We ran PET-OMat-S (machine-learned potential) on rhombohedral InBSb$_{2}$ (space group R3m) and found that its E$_{f}$ is 0.42 eV per atom.

When trigonal MgZn$_{4}$O$_{5}$ (space group P3m1) (ordering with P3m1 symmetry, 20% of pairs unlike) is calculated with MACE-MPA-0 (machine-learned potential), the E$_{f}$ is -1.81 eV per atom.

When orthorhombic Ba$_{3}$HfSn$_{2}$O$_{9}$ (space group Cmmm) is calculated with GGA-PBE, the E$_{f}$ is -2.61 eV per atom.

We ran DFT-LDA on cubic CuS (space group Fm$\bar{3}$m) and found that its E$_{f}$ is -0.24 eV per atom. In the lab, CuS (P63/mmc) shows a formation enthalpy of -53.1 kJ/mol (298 K).

When cubic HfZr$_{3}$O$_{8}$ (space group Pm$\bar{3}$m) is calculated with GGA-PBEsol, the E$_{f}$ is -3.51 eV per atom.

When hexagonal Ir$_{9}$Ni$_{3}$C$_{5}$ (space group P$\bar{6}$2m) is calculated with GGA-PBE, the E$_{f}$ is 0.56 eV per atom.

When orthorhombic Al$_{4}$PAs$_{2}$Sb (space group Pmm2) is calculated with PET-OMat-S (machine-learned potential), the E$_{f}$ is -0.41 eV per atom.

We ran PBE+U on CrMnSnO6 (space group P42nm) and found that its E$_{f}$ is -1.93 eV per atom.

When hexagonal Nb$_{3}$AlC$_{2}$ (space group P6$_{3}$/mmc) is calculated with optB88-vdW (remark: doubtful: it includes the strain energy of another functional's geometry), the E$_{f}$ is -0.64 eV per atom.

We ran GGA-PBE on WMoSe6 (space group Pmma) and found that its E$_{f}$ is 0.10 eV per atom.

We ran GGA-PBE on tetragonal Hf$_{3}$SnO$_{8}$ (space group P4/mmm) and found that its E$_{f}$ is -2.94 eV per atom.

When monoclinic NbTa$_{2}$Ge$_{2}$Si$_{4}$ (space group C2) is calculated with GGA-PBEsol (remark: doubtful: it includes the strain energy of another functional's geometry), the E$_{f}$ is -0.50 eV per atom.

When a sheet of MoPtSe2Te2 is calculated with MACE-MPA-0 (machine-learned potential), the E$_{f}$ is -0.30 eV per atom.

When trigonal Zn$_{3}$SeTe$_{2}$ (space group P3m1) is calculated with PET-OMAD-S+D3(BJ) (machine-learned potential), the E$_{f}$ is -0.38 eV per atom.

We ran SevenNet-l3i5 (machine-learned potential) on monoclinic Mg$_{2}$TiSiO$_{6}$ (space group Cm) and found that its E$_{f}$ is -2.80 eV per atom.

We ran LAK on orthorhombic Ta$_{2}$W$_{3}$Nb (space group Cmm2) (remark: doubtful: it includes the strain energy of another functional's geometry) and found that its E$_{f}$ is 0.04 eV per atom.

When monoclinic WTiTe$_{4}$ (space group Cm) is calculated with DFT-LDA (remark: doubtful: it includes the strain energy of another functional's geometry), the E$_{f}$ is -0.28 eV per atom.

We ran GGA-PBEsol on ScBi2AlO6 (space group R-3) and found that its E$_{f}$ is -2.32 eV per atom.

We ran PW91 on tetragonal Pt$_{2}$RhCu$_{9}$ (space group P4/mmm) and found that its E$_{f}$ is -0.07 eV per atom.

We ran DFT-LDA on orthorhombic Hf$_{3}$TiO$_{8}$ (space group Amm2) (remark: doubtful: it includes the strain energy of another functional's geometry) and found that its E$_{f}$ is -3.74 eV per atom.

When rhombohedral ZnCdSSe (space group R3m) is calculated with GGA-PBEsol, the E$_{f}$ is -0.65 eV per atom.

We ran r²SCAN on rhombohedral BiFeO$_{3}$ (space group R3m) and found that its E$_{f}$ is -1.48 eV per atom.

When orthorhombic GeSiO$_{3}$ (space group Amm2) is calculated with GGA-PBE, the E$_{f}$ is -1.87 eV per atom.

We ran vdW-DF-cx on rhombohedral Nb$_{2}$IrNiSi$_{2}$ (space group R$\bar{3}$m) and found that its E$_{f}$ is -0.15 eV per atom.

We ran GGA-PBE on TaWFe4 (space group P-3m1) and found that its E$_{f}$ is -0.12 eV per atom.

When Ga3BIn (space group Pm-3m) is calculated with GGA-PBE, the E$_{f}$ is 0.38 eV per atom.

We ran TPSS on NaLaTi2O6 (space group P4/mmm) (remark: doubtful: it includes the strain energy of another functional's geometry) and found that its E$_{f}$ is -3.10 eV per atom.

We ran SevenNet-l3i5+D3(BJ) (machine-learned potential) on tetragonal CsRbF$_{2}$ (space group P4/mmm) and found that its E$_{f}$ is -2.68 eV per atom.

When B1 GaAs is calculated with GGA-PBEsol, the E$_{f}$ is -0.06 eV per atom. Experimentally, GaAs (zincblende, F-43m) has a formation enthalpy of -74 kJ/mol.

When monoclinic Ga$_{3}$AlSb$_{4}$ (space group Cc) is calculated with PBE+D3(BJ), the E$_{f}$ is -0.11 eV per atom.

We ran r²SCAN on trigonal In$_{2}$AlAs$_{3}$ (space group P$\bar{3}$m1) (remark: doubtful: it includes the strain energy of another functional's geometry) and found that its E$_{f}$ is -0.18 eV per atom.

When monoclinic Ga$_{7}$P$_{4}$Sb$_{3}$ (space group Cm) (ordering with Cm symmetry, 52% of pairs unlike) is calculated with SCAN (remark: doubtful: it includes the strain energy of another functional's geometry), the E$_{f}$ is -0.27 eV per atom.